First-principles data

monoclinic BiBaO$_{3}$ (C2/m) was studied in HSE06 with spin–orbit coupling, where its thermoelectric power of the undoped crystal at 600 K equals -171 uV/K and its thermoelectric power of the undoped crystal at 900 K equals -119 uV/K.